First-principles data

1. gaseous GaEt, name: ethylgallium: ωB97M-V//ωB97X-D3(BJ) vertical ionization energy 7.60 eV
2. gaseous MoO2EtCl, name: chloro(ethyl)dioxomolybdenum: r²SCAN-D4//ωB97X-D3(BJ) (remark: not checked against measurements) vertical ionization energy 10.28 eV, adiabatic IP 9.65 eV, VEA 1.24 eV, adiabatic electron affinity (EA_a) 1.96 eV, VDE (anion) 2.33 eV
3. gaseous Co(NH2)(chd), name: amido(1,3-cyclohexadiene)cobalt: B2GP-PLYP-D3(BJ)//ωB97X-D3(BJ) (remark: not checked against measurements; a ground state's spin is unsure; spin-contaminated) vertical ionization energy 6.90 eV, adiabatic IP 6.32 eV, VEA 0.77 eV, adiabatic electron affinity (EA_a) 0.65 eV
4. gaseous MoH, name: molybdenum monohydride: ωB97M-V//ωB97X-D3(BJ) (remark: not checked against measurements) vertical ionization energy 7.49 eV, adiabatic IP 7.48 eV, VEA 0.51 eV
5. gaseous CuCl(PMe3), name: chloro(trimethylphosphine)copper: PBE0-D3(BJ)//ωB97X-D3(BJ) (remark: not checked against measurements; the double hybrid and the other functionals disagree) vertical ionization energy 8.61 eV, adiabatic IP 8.31 eV
6. gaseous InMeI2, name: diiodo(methyl)indium: ωB97M-V//ωB97X-D3(BJ) (remark: not checked against measurements) vertical ionization energy 9.24 eV, adiabatic IP 8.84 eV, adiabatic electron affinity (EA_a) 1.76 eV
7. gaseous GaMe2(NCO), name: (isocyanato)dimethylgallium: ωB97M-V//ωB97X-D3(BJ) (remark: not checked against measurements) vertical ionization energy 9.96 eV, adiabatic IP 9.40 eV, adiabatic electron affinity (EA_a) 0.51 eV, VDE (anion) 1.54 eV
8. gaseous GaBr3(py), name: tribromo(pyridine)gallium: PBE0-D3(BJ)//ωB97X-D3(BJ) (remark: not checked against measurements) vertical ionization energy 9.29 eV, adiabatic IP 8.84 eV, VEA 0.96 eV, adiabatic electron affinity (EA_a) 1.44 eV, VDE (anion) 1.77 eV
9. gaseous AlF3(py), name: trifluoro(pyridine)aluminium: r²SCAN-D4//ωB97X-D3(BJ) (remark: not checked against measurements) vertical ionization energy 10.71 eV, adiabatic IP 10.51 eV, VEA 0.74 eV, adiabatic electron affinity (EA_a) 1.24 eV, VDE (anion) 1.52 eV
10. gaseous AlHF, name: fluorohydridoaluminium: r²SCAN-D4//ωB97X-D3(BJ) (remark: not checked against measurements) vertical ionization energy 8.66 eV, VEA 0.86 eV, adiabatic electron affinity (EA_a) 1.14 eV, VDE (anion) 1.36 eV
11. gaseous VBr2, name: vanadium dibromide: PBE0-D3(BJ)//ωB97X-D3(BJ) (remark: not checked against measurements) vertical ionization energy 9.14 eV, adiabatic IP 8.84 eV, VEA 1.69 eV, adiabatic electron affinity (EA_a) 1.82 eV, VDE (anion) 2.04 eV
12. gaseous MoO3, name: molybdenum trioxide: ωB97M-V//ωB97X-D3(BJ) (remark: not checked against measurements) vertical ionization energy 11.51 eV, VEA 3.01 eV, adiabatic electron affinity (EA_a) 3.24 eV, VDE (anion) 3.43 eV
13. gaseous HNEt2, name: diethylamine: CCSD(T)//ωB97X-D3(BJ) vertical ionization energy 8.78 eV, adiabatic IP 8.06 eV
14. gaseous Mn(CO)4, name: tetracarbonylmanganese: B2GP-PLYP-D3(BJ)//ωB97X-D3(BJ) (remark: not checked against measurements; a ground state's spin is unsure; spin-contaminated) vertical ionization energy 7.89 eV, VEA 1.22 eV
15. gaseous RhOI, name: iodooxorhodium: PBE0-D3(BJ)//ωB97X-D3(BJ) (remark: not checked against measurements) vertical ionization energy 9.16 eV, adiabatic electron affinity (EA_a) 2.90 eV
16. gaseous BCl(NEtMe), name: chloro(ethylmethylamido)boron: r²SCAN-D4//ωB97X-D3(BJ) (remark: not checked against measurements) vertical ionization energy 7.90 eV, adiabatic IP 6.38 eV, VEA -0.10 eV, adiabatic electron affinity (EA_a) 0.34 eV, VDE (anion) 0.90 eV
17. gaseous AlCl(NHtBu), name: (tert-butylamido)chloroaluminium: B2GP-PLYP-D3(BJ)//ωB97X-D3(BJ) (remark: not checked against measurements) vertical ionization energy 7.90 eV, adiabatic ionisation potential (AIP) for forming the rearranged cation 6.57 eV, VEA 1.12 eV, adiabatic electron affinity (EA_a) 1.61 eV, VDE (anion) 2.08 eV
18. gaseous Te(NHMe)2, name: bis(methylamido)tellurium: CCSD(T)//ωB97X-D3(BJ) (remark: not checked against measurements) vertical ionization energy 8.09 eV, adiabatic IP 7.45 eV, adiabatic electron affinity (EA_a) 0.23 eV, VDE (anion) 1.36 eV
19. gaseous SeMe(iPr), name: isopropyl(methyl)selenium: PBE0-D3(BJ)//ωB97X-D3(BJ) vertical ionization energy 8.00 eV
20. gaseous Ga(SH), name: (sulfanyl)gallium: CCSD(T)//ωB97X-D3(BJ) (remark: not checked against measurements) vertical ionization energy 8.94 eV, adiabatic IP 8.94 eV, VEA 0.19 eV, adiabatic electron affinity (EA_a) 0.28 eV, VDE (anion) 0.33 eV
21. gaseous BN, name: boron mononitride: PBE0-D3(BJ)//ωB97X-D3(BJ) (remark: not checked against measurements) vertical ionization energy 11.51 eV, VEA 2.86 eV, VDE (anion) 2.98 eV
22. gaseous GeMeI3, name: triiodo(methyl)germane: B2GP-PLYP-D3(BJ)//ωB97X-D3(BJ) (remark: not checked against measurements) vertical ionization energy 9.28 eV, adiabatic ionisation potential (AIP) for forming the rearranged cation 8.87 eV, adiabatic electron affinity (EA_a) 1.91 eV
23. gaseous In(OiPr)3, name: triisopropoxoindium: B2GP-PLYP-D3(BJ)//ωB97X-D3(BJ) (remark: not checked against measurements) vertical ionization energy 9.50 eV, adiabatic IP 8.62 eV, adiabatic electron affinity (EA_a) 1.33 eV, VDE (anion) 2.36 eV
24. gaseous BMe2(SiCl3), name: dimethyl(trichlorosilyl)borane: CCSD(T)//ωB97X-D3(BJ) (remark: not checked against measurements) vertical ionization energy 10.18 eV, adiabatic IP 9.24 eV, VEA 0.37 eV, adiabatic electron affinity (EA_a) 1.02 eV, VDE (anion) 1.56 eV